Simulation summary

TASK predicts that Rb$_3$K$_3$Hg$_3$Te$_2$Se (space group Imm2) (at 2 gigapascals) has a calculated minimum direct energy gap of 3.361 eV. GGA-PBEsol predicts that NbPd (space group Pmma) has a transverse wave speed c$_T$ in a polycrystalline solid of 2.539 km/s and an elastic-constant Debye temperature T$_D$ of 339.0 K.